Simulation summary

Q: What does HSE06 give for tetragonal RbKTlGa2 (I4/mmm)?
A: The calculated minimum direct energy gap is 0.71 eV.

Task: estimate the r2SCAN+rVV10 result for trigonal Ca2MgS3 (P-3m1).
Answer: crystallographic density Dx 2.65 g/cm3 and cohesive energy per atom 4.78 eV/atom

Task: estimate the PBEsol+U+V (U and V by linear response) result for trigonal Cs2Mn5O9 (P-3m1) (element: Mn).
Answer: DFT+U+V bandgap Eg (PBEsol functional) 1.18 eV

Task: estimate the r2SCAN result for hexagonal Gd2ZnSi3 (P63/mmc).
Answer: compression modulus 90 GPa

Task: estimate the PBE result for La2MgHfO6 (I4/m).
Answer: crystallographic density Dx 7.22 g/cm3, decomposition energy ΔEd (compound minus competing phases) 61 meV per atom and cohesive energy per atom 6.78 eV/atom

Q: What does r2SCAN give for orthorhombic CsNaCu6S4 (Cmcm)?
A: The magnetic moment is 0.00 μB per atom.

Q: What does HSE06+D3 give for CdTcI2Cl4 (P-1)?
A: The calculated band gap Eg is 0.91 eV.

Task: estimate the r2SCAN result for orthorhombic CuMnSe2 (Pna21).
Answer: crystallographic density Dx 5.16 g/cm3, decomposition energy ΔEd (compound minus competing phases) 39 meV per atom, cohesive energy per atom 3.58 eV/atom and DOS at the Fermi level 0.39 per eV per atom

Task: estimate the r2SCAN+U result for monoclinic CoFe5O8 (C2/m).
Answer: magnetic moment 0.50 μB per atom

Task: estimate the r2SCAN+D4 result for ZrTe3 (P21/m).
Answer: magnetic moment 0.00 μB per atom

Experimentally, MgIn2S4 (spinel, Fd-3m) has a density of 4.132 g/cm³ (X-ray density).
Q: What does PBE give for orthorhombic MgIn2S4 (magnesium indium sulfide) (Imma)?
A: The crystallographic density Dx is 4.17 g/cm3, the decomposition energy ΔEd (compound minus competing phases) is 93 meV per atom and the cohesive energy per atom is 3.36 eV/atom.

Q: What does r2SCAN give for cubic VO (vanadium monoxide) (Pm-3m)?
A: The compression modulus is 244 GPa.